* amorphous HfO2 with 6.7 OH per nm², reaction [I]* + HfCp(NMe2)3 → NMe2* + [I]Hf(C5H5)(NMe2)2 (HfCp(NMe2)3 = (cyclopentadienyl)tris(dimethylamido)hafnium) at a full inhibitor layer of iodoethane (bound by EtI → C2H5* + I*; 1.7 per nm²), 1.19 nm² cell: HSE06-D3(BJ)//r²SCAN+rVV10 (remark: not checked against measurements; one patch of a glass that a learned potential made) adsorbed-product state energy with respect to the isolated reactants -1.05 eV
* fluorosilicate glass (SiOF) with 7% F (modelled as Si36F8O68), reaction Si-O + HF → Si-F + H-O of one molecule with one Si-O bond, at one 1.62 Å bond picked for a low transition state, with the attacked Si bonded to 1 F and 3 O, and the leaving O to 2 Si at an angle of 122° to the bond: r²SCAN on r²SCAN+rVV10 geometries (remark: the same calculation in r2SCAN+rVV10 missed its lab check on reaction energies; the glass is a bond-switching model; the attacked bond doesn't fully break) energy of the product minus that of the free molecule plus the empty glass -0.06 eV
* reaction Ru(C6H6)(chd)* → Ru(cyclo[CCHCHCHCHCH])(chd)* + H* on Ru(10-15), chd: 1,3-cyclohexadiene: optB88-vdW//rev-vdW-DF2 (remark: this method puts whole depositions too far uphill) reaction energy with each species adsorbed separately -1.95 eV
* β-Si3N4(0001) surface with 6.0 NH2 groups and 6.0 NH groups per nm², etch step (*N)2TiF2 + HF(g) → (*N)TiF3 + *NH (HF breaking the Ti-N back bond; once the site has reacted with 1 HF; Ti in place of the reacting Si atom; the site also has a dative bond to *NH2), 1.50 nm² cell: r²SCAN+rVV10 (remark: not checked against measurements; other bonds change too) ΔE_r for the best of the sites examined (separated reactants to product) -1.65 eV
* the reaction MoCp2* + O* → Mo(cyclo[CCHCHCHCH])(Cp)* + OH* on Mo(321): RPBE//rev-vdW-DF2 (remark: this method puts whole depositions too far uphill) reaction energy with each species adsorbed separately -0.35 eV
* bare platinum(111), reaction MoO2Cl2 → MoO2Cl* + Cl* at a full inhibitor layer of trimethoxy(propyl)silane (bound by Si(nPr)(OMe)3 → SiC6H15O3* + ½ H2; 1.8 per nm²), 1.67 nm² cell: rev-vdW-DF2//r²SCAN+rVV10 (remark: not checked against measurements) adsorbed-product state energy with respect to the isolated reactants -0.92 eV
* decomposition of adsorbed Al(acac)Cl2 to adsorbed AlCl2 and an adsorbed acetylacetonate ligand on the Al/Ir-terminated (110) surface of IrAl, acac: acetylacetonate: RPBE//rev-vdW-DF2 (remark: this method puts whole depositions too far uphill) reaction energy with each species adsorbed separately 0.14 eV
* bare copper(111), reaction Ru(tmm)(CO)3 → Ru(tmm)(CO)2* + CO* (Ru(tmm)(CO)3 = tricarbonyl(trimethylenemethane)ruthenium) at a full inhibitor layer of methanesulfonic acid (bound by MeSO3H → CH3SO3* + ½ H2; 5.4 per nm²), 1.48 nm² cell: optB88-vdW//r²SCAN+rVV10 (remark: not checked against measurements; a surface atom is drawn up, over an unknown barrier; the inhibitors move aside, over an unknown barrier; the reference layer relaxed to a lower form) adsorbed-product state energy with respect to the isolated reactants 0.79 eV
* elementary step CH3N(CH)CH2* + * → CH3NCH2* + CH* on Al-terminated RuAl(100): optB88-vdW//rev-vdW-DF2 (remark: not checked against measurements) reaction energy with each species adsorbed separately 0.29 eV
* fluorinated β-Ga2O3(010), with 11.6 F per nm², ligand transfer F* + Al(CH3)3 → CH3* + AlF(CH3)2, which hands CH3 to a top Ga atom (originally bonded to 3 F and 2 O; already with 2 CH3 in place of as many F; already 2.8 Å from its original site), 1.37 nm² cell: HSE06-D3(BJ)//r²SCAN+rVV10 (remark: not checked against measurements; a surface atom is also pulled from its site; other bonds change too; the surface is metastable, as it has a lower form) energy of the separated products relative to the separated reactants -0.18 eV, E_des of the gaseous product 1.15 eV
* Nb(CH3)3Cl2* + H* -> Nb(CH3)2Cl2* + CH4* step on the Si-terminated NbSi2(10-12) slab: RPBE//rev-vdW-DF2 (remark: this method puts whole depositions too far uphill; the surface itself rearranges) reaction energy with each species adsorbed separately -1.60 eV
* splitting of adsorbed SiCl2I into adsorbed SiClI and one chlorine adatom on the silicon-terminated (210) face of HfSi (axis lengths b < c < a): RPBE//rev-vdW-DF2 (remark: not checked against measurements) reaction energy with each species adsorbed separately -0.31 eV
* elementary step BBB* → B2* + B* on the Al-terminated (110) surface of γ-TiAl: optB88-vdW//rev-vdW-DF2 (remark: not checked against measurements) reaction energy with each species adsorbed separately 0.80 eV
* methyl-functionalized amorphous SiO2 (model of SiOCH) with 2.8 Si-CH3/nm² and 1.4 OH/nm², reaction Ru(tmm)(CO)3 → Ru(tmm)(CO)2* + CO (Ru(tmm)(CO)3 = tricarbonyl(trimethylenemethane)ruthenium) at a full inhibitor layer of butyltrihydroxysilane (bound by Si(nBu)(OH)3 → SiC4H11O3* + H*; 2.8 per nm²), 1.45 nm² cell: optB88-vdW//r²SCAN+rVV10 (remark: not checked against measurements; a surface atom is drawn up, over an unknown barrier; one patch of a glass that a learned potential made; the slab may have a lower form) adsorbed-product state energy with respect to the isolated reactants 1.04 eV, reaction energy to the fully separated products, referenced to the separated reactants 1.05 eV
* (2×1)-reconstructed Si(100) carrying one F on every dimer atom, etch step (*Si)2(*SiF)Si• + BCl3(g) → (*Si)2(*SiF)SiCl + BCl2(g) (the dangling bond taking Cl from BCl3), 1.18 nm² cell: rev-vdW-DF2//r²SCAN+rVV10 (remark: not checked against measurements) energy of the separated products relative to the separated reactants 0.96 eV
* Langmuir–Hinshelwood step SiN(CH3)2* + H* → HN(CH3)2* + Si* on Si-terminated Mo5Si3(110): rev-vdW-DF2 (remark: not checked against measurements) reaction energy with each species adsorbed separately 0.83 eV
* decomposition of adsorbed SiIN(C(CH3)(NCH3))(CH3) to adsorbed SiN(C(CH3)(NCH3))(CH3) and adsorbed I over the Ni/Si-terminated (111) surface of NiSi: r²SCAN+rVV10//rev-vdW-DF2 (remark: not checked against measurements) reaction energy with each species adsorbed separately -1.11 eV
* bond-breaking step that turns adsorbed CH3NH2 into adsorbed CH2NH2 plus hydrogen adatom on Al/Sc-terminated Al3Sc(111): RPBE//rev-vdW-DF2 (remark: not checked against measurements) reaction energy with each species adsorbed separately 0.39 eV
* AlH* → Al* + H* on NiAl(110) (Al/Ni termination): RPBE//rev-vdW-DF2 (remark: this method puts whole depositions too far uphill) reaction energy with each species adsorbed separately 0.43 eV
* formation of Mo(NH2)* and HF* from Mo(NH2)(HF)* on the Mo/N-terminated (001) facet of β-phase Mo2N: r²SCAN+rVV10//rev-vdW-DF2 (remark: this method puts whole depositions too far uphill) reaction energy with each species adsorbed separately 0.03 eV
* reaction Ta(N(CH3)2)4(NH)* → Ta(N(CH3)2)4* + NH* on N-terminated ε-TaN(10-11): rev-vdW-DF2 (remark: this method puts whole depositions too far uphill) reaction energy with each species adsorbed separately -0.43 eV
* SrTiO3 glass, reaction Ti-O + H2O → Ti-OH + H-O of one molecule with one Ti-O bond, at one 1.8 Å bond picked for a low transition state, with the attacked Ti bonded to 5 O, and the leaving O to 1 Ti and 3 Sr at angles of 94°, 105° and 156° to the bond: r²SCAN+rVV10 (remark: this method missed its lab check on reaction energies; a learned potential made the glass; other bonds change too; the search is unsure in glasses with a metal; the molecule splits at another bond first; the attacked bond doesn't fully break) energy of the product minus that of the free molecule plus the empty glass -1.02 eV
* OH-terminated amorphous Ta2O5 (4.7 OH nm⁻²), reaction O-H* + MoO2(acac)2 → O-MoO2(acac)* + Hacac (MoO2(acac)2 = bis(acetylacetonato)dioxomolybdenum), 1.27 nm² cell: optB88-vdW//r²SCAN+rVV10 (remark: not checked against measurements; one patch of a glass that a learned potential made; the slab has a lower form) adsorbed-product state energy with respect to the isolated reactants -2.25 eV, reaction energy to the fully separated products, referenced to the separated reactants -1.01 eV, overall reaction energy, separated reactants to separated products (annealed surface) -1.37 eV, by-product desorption energy 1.24 eV
* reaction Ti(N(CH3)2)(NH3)(Cp)* → Ti(NH3)(Cp)* + N(CH3)2* on N/Ti-terminated TiN(100): r²SCAN+rVV10//rev-vdW-DF2 (remark: this method puts whole depositions too far uphill) reaction energy with each species adsorbed separately 1.01 eV